With RPBE, we obtain for CoSi [P213] (B20 structure, uniaxial tension along [110]) a true tensile stress at 13.5% strain of 22.8 GPa and a true tensile stress at 15% strain of 22.2 GPa.
With PBEsol, we obtain for PtCoO2 [R-3m] (delafossite-type, uniaxial tensile stress along [10-10], remaining stresses zero) a true tensile stress at 1% strain of 2.83 GPa, a true tensile stress at 2.5% strain of 6.83 GPa, a true tensile stress at 5% strain of 13.1 GPa, a true tensile stress at 7.5% strain of 19.0 GPa, a true tensile stress at 10% strain of 24.5 GPa and a true tensile stress at 12.5% strain of 28.8 GPa.